DFT results

We ran r²SCAN+rVV10, at 300 K with vibrations on cubic ordered GaSb₀.₁₂₅As₀.₈₇₅ (F4̄3m) and found that its equilibrium volume at room temperature (r2SCAN + phonons) is 23.39 Å³ per atom.
When orthorhombic Pr₄Mg₅Ge₆ (praseodymium magnesium germanide) (Cmc2₁) is calculated with DFT-r2SCAN, the cell volume per atom is 23.9 Å³ per atom.
When rhombohedral Bi₆MoO₁₂ (bismuth molybdenum oxide) (R3̄) is calculated with DFT-r2SCAN, the cell volume per atom is 15.4 Å³ per atom.
We ran at 0 K, r²SCAN+rVV10 on tetragonal AgCd₂AlS₄ (silver cadmium aluminum sulfide) (I4̄2m) and found that its largest component of the clamped Pockels tensor is 2.86 pm/V, its max. n³r^S is 35.3 pm/V and its largest clamped electro-optic figure of merit n³r/ε with ε along the field is 4.20 pm/V.